DFT-PBEsol predicts that a LiCuBr2(100) slab (Pmn2_1) (d_slab = 8.0 Å) has an electron affinity χ of 3.09 eV.
DFT-PBE predicts that an ordered Sn0.5Ge0.5(0001) slab (R-3m) (21.5 Å thick hydrogen-passivated film) has an electron affinity χ of 4.61 eV.
DFT-HSE06 gives a P substitutional (P(C)) in a sheet of C (substitution level 1/32) an electron affinity χ of 3.86 eV.
DFT-PBE gives a CuPt-ordered GaP0.5As0.5(11-20) slab (d_slab = 7.8 Å) an electron affinity χ of 4.05 eV.